DFT results

Calculations on potassium terbium sulfide (KTbS₂) (No. 166) with r²SCAN yield a max. atomic spin moment ms of 5.944 μB.

Calculations on intermetallic Au₃Ag₇ (No. 12) with GGA-PBEsol yield an average volume per atom of 16.7 Å^3/atom.